amorphous Si3N4 with 4.3 NH2 and 4.3 NH per 100 Å² of surface, reaction NH2* + OctPO3H2 → C8H18O3P* + NH3 (OctPO3H2 = octylphosphonic acid), 2.33 nm² cell, gas at 10 Pa by transition-state theory on r2SCAN+rVV10 (remark: not checked against measurements; its edge-sharing tetrahedra may be unusually reactive; one patch of a glass that a learned potential made; other bonds change too; the slab has a lower form) -> log10 of the prefactor of desorption of the gaseous product in s⁻¹ at 250 °C 17.0, log10 of the first-order rate constant for desorption of the gaseous product in s⁻¹ at 250 °C 9.7
bare Ru(0001) surface, reaction [C4H10O3P]H* + Hf(NEtMe)4 → [C4H10O3P]Hf(NEtMe)3* + HNEtMe (Hf(NEtMe)4 = tetrakis(ethylmethylamido)hafnium) at a full inhibitor layer of butylphosphonic acid (bound by BuPO3H2 → PC4H10O3* + ½ H2; 5.7 per nm²), less one molecule per cell,, 1.57 nm² cell, gas at 10 Pa by transition-state theory on r2SCAN+rVV10 (remark: not checked against measurements; a chelated product may be lower; a product has no bond to the surface, and might desorb; the reference layer relaxed to a lower form; the separated products may be too high; with estimated vibrations) -> log10 of the prefactor of desorption of the gaseous product in s⁻¹ at 250 °C 20.3, log10 of the first-order rate constant for desorption of the gaseous product in s⁻¹ at 250 °C 10.5
amorphous TiO2 film surface with an areal OH density of 4.1/nm², reaction O-H* + Ru(EtCp)(NC4H4) → O-Ru(EtCp)* + pyrrole (Ru(EtCp)(NC4H4) = (ethylcyclopentadienyl)(pyrrolyl)ruthenium), 1.46 nm² cell, gas at 10 Pa by transition-state theory on r2SCAN+rVV10 (remark: not checked against measurements; one patch of a glass that a learned potential made) -> log10 of the prefactor of desorption of the gaseous product in s⁻¹ at 250 °C 17.7, log10 of the first-order rate constant for desorption of the gaseous product in s⁻¹ at 250 °C 8.8
bare Cu(111) surface, reaction [C4H9O3P]H* + Hf(NEtMe)4 → [C4H9O3P]Hf(NEtMe)3* + HNEtMe (Hf(NEtMe)4 = tetrakis(ethylmethylamido)hafnium) at a full inhibitor layer of butylphosphonic acid (bound by BuPO3H2 → PC4H10O3* + ½ H2; 5.4 per nm²), less one molecule per cell,, 1.48 nm² cell, gas at 10 Pa by transition-state theory on r2SCAN+rVV10 (remark: not checked against measurements; a chelated product may be lower; a product has no bond to the surface, and might desorb; the reference layer relaxed to a lower form; the separated products may be too high; with estimated vibrations) -> log10 of the prefactor of desorption of the gaseous product in s⁻¹ at 250 °C 19.2, log10 of the first-order rate constant for desorption of the gaseous product in s⁻¹ at 250 °C 9.8